| formula | system | method | remark | energy of the transition state relative to the gas-phase reactant [eV] |
|---|---|---|---|---|
| (CH3)2NNH2* dissociation into N(CH3)2* and NH2* on Br-precovered Mo(110) (5.3 Br/nm²) | lateral cell area: 1.12 nm² | r2SCAN+rVV10//rev-vdW-DF2 | the same calculation in rev-vdW-DF2 missed its lab check on clean surfaces' barriers; the layer rearranges into a higher form than its reference, and a lower one may exist; any barrier to entering the layer is left out | -0.73 |
| the reaction (CH3)2NNH2* → CH3N(CH2)NH2* + H* on Ir(111) precovered with 2.9 PF3 per nm² | 1.03 nm² cell | rev-vdW-DF2 | this method missed its lab check on clean surfaces' barriers; any barrier to entering the layer is left out | -1.06 |
| dissociation of adsorbed CH3CH2OH into CH3CHOH* and H* on Ru(0001) bearing 1.3 1,5-cyclooctadiene per nm² | 1.59 nm² cell, cod: 1,5-cyclooctadiene | r2SCAN+rVV10//rev-vdW-DF2 | the same calculation in rev-vdW-DF2 missed its lab check on clean surfaces' barriers; any barrier to entering the layer is left out | -0.04 |